With r2SCAN meta-GGA, we obtain for interstitial O near the interface of SiO2 on Si0.75Ge0.25(001) strained to Si (0.1 Å into the Si0.75Ge0.25 from interface 1, bonded to 2 Si at charge 0, bonded to 2 Si at charge -2, Fermi level at the VBM of Si0.75Ge0.25, against O2 molecules) (remark: one site in one model; its rebonding leaves an atom further out short of a bond; not checked against measurements) a defect formation energy E_f for q = -1 of -0.98 eV and a defect formation energy E_f for q = -2 of -0.45 eV.
Calculations on a Si vacancy near the interface of SiO2 on relaxed Si0.25Ge0.75(001) (2.4 Å into the Si0.25Ge0.75 from interface 1, at a site bonded to 2 Ge + 2 Si, Fermi level at the VBM of Si0.25Ge0.75, against Si) with HISS (remark: one site in one model; the defect moves or rebonds away from this site; its rebonding leaves an atom further out short of a bond; not converged with the cell's size; not checked against measurements) yield a defect formation energy E_f for q = -3 of 5.90 eV and a defect formation energy E_f for q = -4 of 7.13 eV.